Tl2VF6 (space group Fm-3m) (+0.8% uniaxial strain along [111]) was studied in SCAN+rVV10, where its spin polarisation near the Fermi level equals 100 % and its largest spin moment on one atom equals 1.010 μB.